DFT results

1. amorphous Al2O3 bearing 7.2 OH groups per square nanometer, surface Al atom (bonded to 5 O, and to F of the adsorbate; 2.1 Å below the adsorbate-free surface's top heavy atom) beside intact adsorbed CH2F2, adsorbed at a surface density of 0.90 × 10¹⁴ per cm²: HSE06 ΔSCF on r2SCAN+rVV10 geometries (remark: its lab check passed, but had no case like this; one small patch, and a learned potential made the glass; the surface is metastable, as it has a lower form) binding energy offset of the aluminum 2p3/2 photoemission peak from the substrate's own peak 0.93 eV
2. baddeleyite-type hafnium oxide, P_O, defect charge +1, O site with CN = 3, host d(O–Hf) = 2.04–2.14 Å: r²SCAN (remark: such values missed their lab check) initial-state O 1s BE shift vs. pristine bulk (one atom, 3.0 Å from defect center) 0.11 eV, oxygen 1s initial-state core-level shift (CLS) in binding energy with respect to the pristine crystal, for the one atom with the lower value among 2 inequivalent types 3.3 Å from the center of the defect 0.08 eV, initial-state O 1s core-level binding energy shift relative to the pristine crystal for an atom 3.3 Å from the defect center (higher value of 2 inequivalent site types at that distance) 0.28 eV, initial-state O 1s BE shift vs. pristine bulk (one atom, 3.4 Å from defect center) 0.19 eV, initial-state O 1s BE shift vs. pristine bulk (one atom, 3.8 Å from defect center) 0.38 eV, initial-state O 1s BE shift vs. pristine bulk (one atom, 4.0 Å from defect center) 0.38 eV
3. single-layer Ga2S3 with an α-In2Se3-type structure, ε_biaxial = +4%, homogeneous +P to −P switching, clamped cell: HSE06 on r2SCAN+rVV10 geometries (remark: not checked against measurements; not at this method's own saddle) switching barrier 10.24 meV per 5-atom cell
4. gas-phase reaction BH2Br → BHBr + H: a collision-limit estimate on r2SCAN-D4//PBE0-D3(BJ) with Lindemann falloff (remark: not checked against measurements) log10 of an upper bound on the rate constant in s⁻¹ at 300 °C, in 100 Pa of N2 -25.7
5. elementary step Al(N(CH3)2)3I* → Al(N(CH3)2)2I* + N(CH3)2* over the Al–Sc-terminated (111) surface of Al3Sc: optB88-vdW//rev-vdW-DF2 (remark: this method puts whole depositions too far uphill) ΔE of reaction with adsorbates at infinite separation -0.06 eV
6. monoclinic (P21/c) ZrO2 with Y on 12.5% of the cation sites and F on 6.25% of the anion sites, stress-free, one quasi-random Zr28Y4O60F4 cell: HSE06 on r2SCAN+rVV10 geometries (remark: not checked against measurements) highest occupied state relative to that of the ferroelectric Pca2_1 phase (anion alignment) -0.02 eV, CBM relative to the polar Pca21 phase's CBM, anion-aligned -0.16 eV
7. gaseous WOF4(AsH3), name: (arsine)tetrafluorooxotungsten: B2GP-PLYP-D3(BJ)//ωB97X-D3(BJ) (remark: not checked against measurements) vertical ionization potential 11.14 eV, IE_ad 9.73 eV, vertical EA 1.34 eV, adiabatic electron affinity EA_ad 1.99 eV, first VDE of the corresponding monoanion 2.56 eV
8. amorphous SiO2 surface bearing 4.1 OH groups per nm², MoF6 adsorbed on a full inhibitor layer of (dimethylamino)trimethylsilane (bound by SiMe3(NMe2) + H* → SiC3H9* + C2H7N; 2.8 per nm²), less one molecule per cell,, surface cell area 1.45 nm²: optB88-vdW//r2SCAN+rVV10 (remark: not checked against measurements; one patch of a glass that a learned potential made; the slab has a lower form) E_ads of the molecule (negative = bound) -0.52 eV